CoMoTiZr [P4mm, tetragonal] was studied in GGA-PBEsol, where its magnetic moment equals 0.1 μB/atom.
GdC2 [C2/c, monoclinic] was studied in r²SCAN (remark: without LO-TO splitting), where its highest zone-center phonon equals 1711 cm-1.